Computed values

With PBEsol, we obtain for CuGaBTe4 in I-4 a density of states within about 0.2 eV of the Fermi level of 0.389 states/eV per atom.

With r²SCAN, we obtain for HfWMo₂N₄ in #12 (+2% (001) biaxial strain) a density of states within about 0.2 eV of the Fermi level of 0.342 states/eV per atom, an energy relative to the unstrained cell of 18.57 meV/atom and a mean in-plane stress, positive in tension of 13.88 GPa.

With revPBE, we obtain for AuAgCu₂ in #123 a density of states within about 0.2 eV of the Fermi level of 0.261 states/eV per atom.

With r²SCAN, we obtain for CaCuHfO₄ in #107 (remark: doubtful) a density of states within about 0.2 eV of the Fermi level of 0.093 states/eV per atom.

Calculations on TiIrCoAl in #47 with PBE yield a density of states within about 0.2 eV of the Fermi level of 0.491 states/eV per atom, a mean Fermi velocity of 3.140 10⁵ m/s, a spin polarisation near the Fermi level of 45.09 % and a largest spin moment on one atom of 0.860 μB.

With r²SCAN, we obtain for cubic BaPbO3 in Pm-3m (remark: doubtful) a density of states within about 0.2 eV of the Fermi level of 0.085 states/eV per atom.

With r²SCAN, we obtain for MnFe₄Pt₂Pd₃ in #6 a density of states within about 0.2 eV of the Fermi level of 0.601 states/eV per atom, a spin polarisation near the Fermi level of -57.52 % and a largest spin moment on one atom of 3.995 μB.

Calculations on CuAl₃ in #221 with PBEsol yield a density of states within about 0.2 eV of the Fermi level of 0.351 states/eV per atom, a shear modulus (Hill average) of 46.73 GPa, a Young's modulus (Hill average) of 123.0 GPa, an energy relative to the Cmmm structure of 5.27 meV/atom, a Poisson's ratio (Hill average) of 0.316 and a longitudinal speed of sound in a polycrystal of 6.506 km/s.